The H interstitial complexed with the F interstitial in GaInO4Zn in P2/m (compositionally ordered alloy) was studied in HSE06 (remark: shallow levels aren't counted), where its lowest charge at which the defect is stable equals 0 e.

Within r2SCAN with HSE06 band edges, a vacancy on the S sublattice in GaS6Y3 in Cmc21 (Wyckoff site 8b, x = 0.16, y = 0.03, z = 0.29) (remark: further charges may be stable) is found to have a ZPL position for hole capture by a center of charge +1 of 2.45 eV, a reorganisation energy λ for hole capture by a centre of charge +1 of 0.66 eV, a mean energy of the phonons coupled to hole capture by a centre of charge +1 of 23 meV, a lower bound on the HR factor for hole capture at charge +1 of 28.8, a classical barrier ΔE_b for non-radiative hole capture in the +1 charge state of 1.19 eV and an emission peak energy for radiative hole capture in charge state +1 of 1.78 eV.